KHBr2 (R-3m) was studied in DFT-r2SCAN, where its lowest optical phonon at the zone centre (negative if imaginary) equals 54.83 cm⁻¹.
Within DFT-r2SCAN, nickel carbide (R-3c) is found to have a lowest optical phonon at the zone centre (negative if imaginary) of 135.3 cm⁻¹.
Within PET-OMat-S (machine-learned potential), TiAlSi (P3212) is found to have a lowest optical phonon at the zone centre (negative if imaginary) of 70.29 cm⁻¹.
Within PET-OMat-S (machine-learned potential), YRuIrSi2 (I-4m2) is found to have a lowest optical phonon at the zone centre (negative if imaginary) of 130.2 cm⁻¹.
Within DFT-r2SCAN, ordered Ba0.5Sr0.5NbO3 (Fm-3m) (P = 2.5 GPa) is found to have a lowest optical phonon at the zone centre (negative if imaginary) of 84.03 cm⁻¹.
ordered In0.5Al0.5As0.5Sb0.5 (P222_1) was studied in GAM, where its lowest optical phonon at the zone centre (negative if imaginary) equals 51.99 cm⁻¹.
Within DFT-r2SCAN, TiCu4Al3 (I4/mmm) is found to have a lowest optical phonon at the zone centre (negative if imaginary) of 114.5 cm⁻¹.
HgZn2Te3 (C2) was studied in PET-OMat-S (machine-learned potential), where its lowest optical phonon at the zone centre (negative if imaginary) equals 31.08 cm⁻¹, its mean lattice thermal conductivity at 300 K equals 0.742 W/(m K) and its mean lattice thermal conductivity at 300 K with a single isotope of each element equals 0.745 W/(m K).